Computed values

compound	space group	case	theory	remark	result
ScIrCoIn(110) surface	F-43m	d_slab = 4.4 Å	HSE06	doubtful: it includes the strain energy of another functional's geometry	γ_surf 1.1 J m⁻²
Y5ScN6	C2/m	-	r²SCAN+rVV10	-	hole effective mass (harmonic mean over directions) 0.382 m₀
Co4Ni3(0001) surface	P63/m	d_slab = 7.9 Å	HSE06	-	electron work function 4.6 eV
SrZn2GeSi(100) surface	I4mm	d_slab = 6.5 Å	r²SCAN	-	electron work function 3.8 eV
CaGa2As2O7	R32	neutral O(i) center, 36-atom supercell, elemental reference states	BEEF-vdW	doubtful: it includes the strain energy of another functional's geometry	defect formation energy -0.8 eV
ZrCoSi3	Cmmm	-	HSE06	-	calculated bandgap 0.0 eV
CaRhBi(100) surface	Pnma	d_slab = 10.9 Å	GGA-PBEsol	-	γ_surf 0.8 J m⁻²
SrRhAl4Si2	P4/mmm	Ga(Al) center, substituted fraction x = 1/16	GGA-PBEsol	-	substitution energy 0.2 eV
Co2Si3(0001) surface	P-3m1	d_slab = 4.6 Å	LDA	-	calculated bandgap 0.0 eV
Hf2VC3(110) surface	I4/mmm	d_slab = 9.0 Å	r²SCAN+SOC	-	density of states N(E) averaged over approximately EF ± 0.2 eV 0.280 states/eV per atom
Y2AuZn	Fm-3m	neutral Zn(Au) center, 32-atom supercell, elemental reference states	MACE-MPA-0 (machine-learned potential)	-	defect formation energy 0.9 eV
TiMo3(010) surface	Immm	d_slab = 6.6 Å	BEEF-vdW	-	calculated bandgap 0.0 eV
V13Mo3	Amm2	-	r²SCAN	-	lattice parameter along the a axis 6.043 Å; lattice constant b 8.266 Å; unit-cell edge length c 8.757 Å
Mn2Pd3	I4/mmm	-	r²SCAN	not the ground state	formation energy from the elements -0.4 eV atom⁻¹
V5Cr4	I4/mmm	-	HSEsol	-	density of states N(E) averaged over approximately EF ± 0.2 eV 0.695 states/eV per atom
Mg3La4Y	P4/mmm	-	r²SCAN	-	lattice parameter along the a axis 3.959 Å; unit-cell edge length c 16.66 Å; crystal density 4.562 g/cc; ⟨dNN⟩ 3.455 Å; smallest interatomic separation 3.416 Å
Sc4C2SSe	Amm2	-	BEEF-vdW	-	calculated bandgap 0.0 eV
TlCdF2Cl	P4mm	neutral V(Cd) center, 30-atom supercell	r²SCAN+rVV10	-	calculated maximum bandgap in the neighbourhood of the Fermi energy 1.913 eV; calculated energy separation between the highest filled and lowest empty states 1.913 eV
In2Se	P63/mmc	Pb(In) center, substituted fraction x = 1/16	GGA-PBEsol	-	substitution energy 0.3 eV
Ru5Co7	P3m1	-	GGA-PBEsol	-	formation energy from the elements 0.1 eV atom⁻¹
SrFeRhAs2(100) surface	I-4m2	d_slab = 7.9 Å	HSE06	doubtful: it includes the strain energy of another functional's geometry	γ_surf 0.1 J m⁻²
TaIrCoAl	R3m	-	r²SCANh	-	calculated maximum bandgap in the neighbourhood of the Fermi energy 1.073 eV; calculated energy separation between the highest filled and lowest empty states 1.073 eV; maximum site-projected spin moment 1.774 Bohr magnetons
CdHg4SSe4(010) surface	Imm2	d_slab = 8.6 Å	HSE06	-	ionization energy 5.9 eV
Sb3O4Cl	P2/c	neutral V(Cl) center, 32-atom supercell, elemental reference states	GGA-PBEsol	-	defect formation energy 3.2 eV